DFT results

* AlMe2Cl adsorbed on Si(100)-(2×1), with one H on each dimer atom, coverage 0.85 per nm², intact: RPBE-D3//r²SCAN+rVV10 (remark: not checked against measurements; counts from the monomer, though the vapour can be largely dimers) adsorption energy (negative if bound) -0.50 eV
* CO adsorbed on Rh(211) precovered with 5.6 CO per nm², 1.07 nm² cell: RPBE//rev-vdW-DF2 (remark: the same calculation in rev-vdW-DF2 missed its lab check on clean surfaces) adsorption energy (negative if bound) -1.20 eV, change in adsorption energy from the clean surface (positive if weaker) 0.56 eV